Simulation summary

CuAu-ordered GaAlN2 in P-4m2, -1% biaxial strain in the (110) plane by HSE06@PBE => theoretical lowest direct band-gap energy E_dir 3.999 eV
CoNiB in Fmmm, orthorhombic by SevenNet-0 (machine-learned potential) => volume per atom 8.7 Å^3/atom
MnFe6Co in P4/mmm, tetragonal, -1.5% equibiaxial strain in (001) by MEAM (force field) => volume per atom 11.6 Å^3/atom
Mo2S3Se in P3m1, trigonal, [11-20], [0001] shear strain component = +2.4% by HSE06@PBE => theoretical lowest direct band-gap energy E_dir 1.963 eV